HSE06 run on LiAlW2O8 (space group P-3m1, no. 164) finished: average volume per atom = 13.0 A^3/atom
HSE12s run on SrCu3 (space group R-3m, no. 166) finished: average volume per atom = 21.0 A^3/atom
PET-OMAD-S (machine-learned potential) run on Rh2In2Sn (space group P-3m1) finished: average volume per atom = 18.9 A^3/atom
PET-MAD-S 1.6 (machine-learned potential) run on KMg2Zn2Bi3 (space group R-3m, no. 166) finished: average volume per atom = 30.1 A^3/atom